DFT results

compound & space group & system & functional & computed bandgap energy [eV] \\
\hline
TaVSe$_5$ & Pm & ε$_{biax}$ = +2% in the (001) plane & HSE03 & 0.64 \\
In2GaAs3 & P63mc & +1% biaxial strain in the (0001) plane & MS2 & 0.00 \\
ordered Ge$_{1.5}$Si$_{1.5}$N$_4$ & Pm & ε$_{biax}$ = -0.8% in the (010) plane & DFT (PBEsol) & 3.39 \\
PtGa$_4$ & Ccce & - & r2SCAN meta-GGA & 0.00 \\
ordered AlP$_{0.875}$As$_{0.125}$ & Pmm2 & uniaxially strained by +1% along [010] & PBE0@PBE & 2.84 \\
HoCoCd2Ga3 & P-4m2 & -1.5% biaxial strain in the (001) plane & DFT (PBE) & 0.00 \\
antifluorite Li2Te & Fm-3m & - & GW (G0W0 from PBEsol) & 3.56 \\
YHfRu$_2$ & P4/mmm & - & rVV10 & 0.00 \\